| compound | space group | system | theory | result |
|---|---|---|---|---|
| intermetallic RuRhZnSn | No. 216 | Al substitutional on Zn (AlZn), on 1 of 8 sublattice sites | PET-OMat-S (machine-learned potential) | ΔE$_{sub}$ -1.20 eV |
| Al7GaN4P4 | P1 | - | HSE06 | energy relative to the composition-weighted average of Ga$_{2}$NP and Al$_{2}$NP in their Cm forms 17.98 meV/atom |
| Pt5SSe8Te | P3m1 | neutral Pt vacancy (site 5 of 5), 45-atom cell, from the pure elements | rev-vdW-DF2 | defect formation energy 1.89 eV |
| V4Ru3Co | P4/mmm | - | PBEsol | volume 12.7 A^3/atom |
| IrPt4Ni5 | P4/mmm | (101) surface, 10.6 Å film | r2SCAN | N(E) within ~0.2 eV of E$_{F}$ 0.948 states/eV per atom; electron spin polarization in an energy window around E$_{F}$ -30.64 %; largest local magnetic moment (spin contribution) 1.140 μB |
| BaRhBiO$_{6}$ (barium rhodium bismuth oxide) | No. 149 | neutral interstitial Ba (Ba$_{i}$), 27-atom host supercell | TPSSh | calculated largest energy gap near the Fermi level 0.765 eV; calculated highest occupied to lowest unoccupied eigenvalue gap 0.000 eV; cell spin magnetic moment 4 μB; largest local magnetic moment (spin contribution) 0.783 μB |
| Rb2MgCl2Br2 | I4/mmm | - | r2SCAN | hole effective mass m$_{h}$* harmonically averaged over directions 1.947 mₑ |
| CsAgC$_{2}$ (cesium silver carbide) | No. 131 | As substitutional on C (AsC), on 1 of 16 sublattice sites | PBEsol | cell spin magnetic moment 1 μB; largest local magnetic moment (spin contribution) 0.236 μB |